[r2SCAN+rVV10] Cs2Ag2ZrTe4 (C222) (remark: without LO-TO splitting): highest-frequency Γ mode without LO–TO splitting = 230 cm-1
[DFT-r2SCAN] AsPSiZn (No. 9): NLO coefficient d_powder = 56.3 pm/V, maximum SHG coefficient d for parallel pump and harmonic polarizations = 81.5 pm/V, Miller coefficient = 0.072 pm/V